Simulation summary

With DFT (r2SCAN), we obtain for the yttrium copper oxide YCu3O3 (space group P2/c) a formation energy of -1.67 eV/atom.